Compound	Symmetry	System	Method	Remark	Result
reaction HNC(g) → CN(g) + H(g)	-	parent molecule: hydrogen isocyanide	B2GP-PLYP-D3(BJ)//ωB97X-D3(BJ)	not checked against measurements	bond dissociation energy at 0 K 4.85 eV
Ca-Si co-doped wurtzite GaN with 8.33% Ca and 8.33% Si on the cation sites	-	fully relaxed, one Ga$_{40}$Ca$_{4}$Si$_{4}$N$_{48}$ SQS, uniform switching through the layered hexagonal (P6_3/mmc) structure	DFT (LDA)	the same calculation in r2SCAN+rVV10 missed its lab check; real films switch at far lower fields	intrinsic coercive field from the path's steepest slope (forward) 41.5 MV/cm; intrinsic coercive field from the path's steepest slope (backward) 43.1 MV/cm
C1 Si1	F$\bar{4}$3m, no. 216	γ-line for a rigid shift of 1/6[11$\bar{2}$] on the (111) plane, glide-set plane, 2% in-plane biaxial compression	LDA on r2SCAN geometries	not checked against measurements	unstable stacking fault energy (relaxed only along the normal) 3291 mJ/m²; fault energy after the whole slip (relaxed only along the normal) -21.6 mJ/m²
SiH3(NMe2) adsorbed on Si(111), with one Cl on each top Si atom	-	coverage 0.87 per nm², intact	HSE06-D3//r2SCAN+rVV10	not checked against measurements	adsorption energy (negative if bound) -0.38 eV
the reaction cyclo[C(CHCH)CCCHCHCH]* + O* → cyclo[C(CHC)CCCHCHCH]* + OH* on Mo(321)	-	-	RPBE//rev-vdW-DF2	not checked against measurements	reaction energy (each species adsorbed separately) 0.13 eV
clean (0001) facet of Ru	-	reaction Ru(acac)2(CO)2 → Ru(acac)(CO)2* + acac* (Ru(acac)2(CO)2 = bis(acetylacetonato)dicarbonylruthenium), cell footprint 1.57 nm², gas pressure set to 10 Pa	transition-state theory on optB88-vdW//r2SCAN+rVV10	r2SCAN+rVV10 missed its lab check on sticking probabilities; a higher saddle may lie on the way; crowded by its periodic images; the adsorbed molecule has a nearly broken bond; the product can fall back, so it assumes a further step that takes 1 s; with estimated vibrations	log10 of the net rate per site in s⁻¹, ignoring competing reactions (150 °C) 3.5; log10 of the net rate per site in s⁻¹, ignoring competing reactions (250 °C) 3.1; log10 of the net rate per site in s⁻¹, ignoring competing reactions (350 °C) 2.9; log10 of the net rate per site in s⁻¹, ignoring competing reactions (450 °C) 2.7
isolated F⁰–Rh⁰ atom pair	-	lowest state found, impact parameter b = 0, vs. E$_{cm}$	scalar-relativistic CCSD(T)	not checked against measurements	distance of closest approach (at 1 eV) 1.441 Å; distance of closest approach (at 3 eV) 1.385 Å; distance of closest approach (at 10 eV) 1.262 Å; distance of closest approach (at 30 eV) 1.093 Å; distance of closest approach (at 100 eV) 0.864 Å; distance of closest approach (at 300 eV) 0.661 Å
amorphous HfO2 with 6.7 OH per nm²	-	reaction O-[C4H12NSi]* + Hf(MeCp)2Me(OMe) → O-Hf(MeCp)2(OMe)* + [C4H12NSi]Me (Hf(MeCp)2Me(OMe) = methoxo(methyl)bis(methylcyclopentadienyl)hafnium) at a full inhibitor layer of bis(dimethylamino)dimethylsilane (bound by SiMe2(NMe2)2 + H* → SiC4H12N* + C2H7N; 1.7 per nm²), less one molecule per cell,, 1.19 nm² cell, gas at 10 Pa	transition-state theory on rev-vdW-DF2//r2SCAN+rVV10	not checked against measurements; an unconfirmed saddle; one patch of a glass that a learned potential made; other bonds change too; with estimated vibrations	log10 of the rate constant of the reaction from the adsorbed state in s⁻¹ (250 °C) -18.6
fivefold-coordinated site on ScF$_{3}$(100)	-	reaction Sc* + 3 F* + NH3(g) → Sc vacancy + ScF3(NH3)(g) at a top Sc atom (originally bonded to 5 F), periodic surface cell, 1.62 nm² in area	RPBE//r2SCAN+rVV10	not checked against measurements; the vacancy's form may be peculiar to r2SCAN+rVV10	overall reaction energy per atom removed 3.42 eV
amorphous Ga-Zn oxide (Ga:Zn = 1:2)	-	O atom (bonded to 1 Ga and 3 Zn; 2.61 Å from the defect) at an O vacancy holding one H (charge +1; as H on metal; the missing O was bonded to 1 Ga and 3 Zn; nearest metals Ga at 1.8 Å, Zn at 1.9 Å, Zn at 2.4 Å, Zn at 3.0 Å and Zn at 3.2 Å)	DFT-r2SCAN	such values missed their lab check; a learned potential made the glass	quadrupole coupling C_Q of ¹⁷O -2.34 MHz; field-gradient asymmetry η 0.40
surface step Nb(CH$_{3}$O)* + H* → Nb* + CH$_{3}$OH* over Si-terminated NbSi$_{2}$(10$\bar{1}$2)	-	-	harmonic transition-state theory on rev-vdW-DF2	this method missed its lab check on barriers; a much lower path may exist	log10 of the forward rate constant in s⁻¹ (200 °C, per site at unit coverages) -13.1; log10 of the forward rate constant in s⁻¹ (300 °C, per site at unit coverages) -8.7; log10 of the forward rate constant in s⁻¹ (400 °C, per site at unit coverages) -5.6
the gas-phase reaction SiBr(NMe2)3 → SiBr(NMe2)2 + NMe2	-	-	PBE0-D3(BJ)	not checked against measurements	bond dissociation enthalpy at 298 K 382.1 kJ/mol; reaction entropy at 298 K and 1 bar 193 J/(mol K)
amorphous InGaZnO$_{4}$ surface with 6.9 OH nm⁻²	-	etch step HF(g) → F (on 1 In) + H (on 1 O) (HF splitting its H-F bond, starting over Zn and O), periodic surface cell, 1.16 nm² in area	ωB97M-V//r2SCAN+rVV10	not checked against measurements; one patch of a glass that a learned potential made; the surface is metastable, as it has a lower form	adsorption energy before reaction (negative if bound) -0.75 eV; reaction energy (from the separated reactants to the product) -0.72 eV
H$_{2}$ interstitial in amorphous In-Zn oxide with a cation ratio of In:Zn = 2:1	-	averaged over void-adjacent sites	DFT-r2SCAN	a learned potential made the glass; not checked against measurements; only 4 of 8 sites gave a value	lowest single-hop barrier (charge 0, from one H on metal and a hydroxyl to H2) 0.59 eV; lowest single-hop barrier (charge 0, from H2 to one H on metal and a hydroxyl) 0.54 eV; lowest single-hop barrier (charge 0, H2 moves to another place) 0.89 eV
amorphous Al2O3 with 7.2 F per nm²	-	reaction Al(PMe3)* + PMe3(g) → Al(PMe3)2* at a top Al atom (originally bonded to 2 O and 2 F), 1.11 nm² cell	HSE06-D3(BJ)//r2SCAN+rVV10	not checked against measurements; a state may be metastable; crowded by its periodic images; one patch of a glass that a learned potential made; the surface is metastable, as it has a lower form	reaction energy of the ligand's uptake -0.24 eV
the reaction BHCl* → BH* + Cl* on W(110)	-	-	optB88-vdW//rev-vdW-DF2	not checked against measurements	reaction energy (each species adsorbed separately) -0.80 eV
gas-phase reaction GaMe2(OiPr) + HF → GaMeF(OiPr) + CH4	-	-	r2SCAN-D4//PBE0-D3(BJ)	-	reaction enthalpy at 298 K -113.8 kJ/mol
reaction CH$_{3}$COOH + Si(OH)(OSiH$_{3}$)$_{3}$ → Si(OH)(OSiH$_{3}$)$_{2}$(OC(O)(CH$_{3}$)) + SiH$_{3}$(OH) in aqueous solution	-	in pure water, 1 M undissociated molecules, continuum solvation only	DLPNO-CCSD(T)/CBS//B3LYP-D4 plus ωB97M-V/SMD solvation	checked against only a few measurements	Gibbs energy of reaction at 25 °C 27.7 kJ/mol
one CO molecule on free-standing monolayer h-BN with a ten-atom hole (two fused rings) whose 8 rim atoms each carry one H	-	the relaxed defect's two sides differ, and one is called the upper, in its physisorption well on the upper side	HSE06-D3(BJ) on r2SCAN+rVV10 geometries	-	calculated gap between the filled and empty levels at Γ (in a periodic sheet of 94 atoms) 5.10 eV
gas-phase reaction Ir(acac)3 → Ir(acac)2 + acac	-	acac: acetylacetonato	a collision-limit estimate on PBE0-D3(BJ)	not checked against measurements	log10 of an upper bound on the high-pressure rate constant in s⁻¹ (200 °C) -11.5; log10 of an upper bound on the high-pressure rate constant in s⁻¹ (300 °C) -5.6; log10 of an upper bound on the high-pressure rate constant in s⁻¹ (400 °C) -1.4
unsupported 6-cation-layer (100) slab cleaved from ferroelectric o-ZrO$_{2}$ (Pca21)	-	[001] polar axis, nitrogen replacing surface oxygen, 1 × (2 N for 3 O) per face per 26 Å²	r2SCAN+rVV10	not checked against measurements	change from the bulk in the spacing between cation layers 1 and 2 (counted from the face with the higher vacuum level) -7.1 %; change from the bulk in the spacing between cation layers 2 and 3 (counted from the face with the higher vacuum level) -0.9 %; change from the bulk in the spacing between cation layers 3 and 4 (counted from the face with the higher vacuum level) -0.1 %; change from the bulk in the spacing between cation layers 4 and 5 (counted from the face with the higher vacuum level) -0.9 %; change from the bulk in the spacing between cation layers 5 and 6 (counted from the face with the higher vacuum level) -7.2 %
wurtzite AlN	-	Nb at the Al position	DD-RSH-CAM	a charge may not be stable	lowest stable charge -2 e
clean NiSi(010) surface (indexed in Pnma with b as the shortest axis)	-	Br atom (in Br3Si; bonded to Si, and to Ni of the surface) of reacted SiBr4 (split into Br3Si (on Ni and Si) and Br (on Si)), adsorption density 0.89 nm⁻²	PBEsol ΔSCF on r2SCAN+rVV10 geometries	its lab check passed, but had no case like this; the thin slab distorts; the surface is metastable, as it has a lower form; other products may be lower	core-level Br 3d5/2 binding energy (from the Fermi level, calibrated to one measured line) 69.68 eV
interfacial Mn in the Cu(111)/Si$_{3}$N$_{4}$(0001) coincidence interface (beta polymorph of Si$_{3}$N$_{4}$)	-	interfacial solute density of one atom per 0.50 nm², 9:1 surface cells in coincidence at 0°, Si$_{3}$N$_{4}$ side strained by -0.3% and -0.3%	DFT-PBEsol	the same calculation in r2SCAN missed its lab check; an idealized interface, with no sites tried inside the Si3N4; the conductor would break within itself first; the fracture surfaces are metastable; includes a transfer of charge that parted faces wouldn't have	Rice-Wang change in the work of separation per solute atom (negative if embrittling) (solute on the Si3N4 fracture surface) -0.40 eV